{"compound": "Br1 Cl1 H2 O2 Pb1 Sr1", "space_group": "No. 8", "method": "LAK", "remark": "doubtful: it includes the strain energy of another functional's geometry", "energy of mixing from SrH2PbO2Br2 and SrH2PbO2Cl2 in the Cm structure [meV/atom]": 3.823}